At the PET-OMAD-S (machine-learned potential) level, ordered PbZr0.5Ti0.5O3 [I4mm] (biaxially strained by -1% in the (001) plane) shows a ΔE vs. the undeformed cell of 1.736 meV per atom and an average in-plane stress (tensile positive) of -2.025 GPa.